[B3LYP] Tl2Te3 (Cc) (remark: it relaxed far from the starting structure): cell parameter a = 12.807 Å, lattice parameter b = 7.493 Å, lattice parameter c = 11.274 Å, unit-cell angle β = 123.72 deg
[LDA] GdRu2 (P6_3/mmc): cell parameter a = 5.167 Å, lattice parameter c = 8.781 Å; vs experimental value: a = 5.276, c = 8.904 Å (MgZn2 type (C14))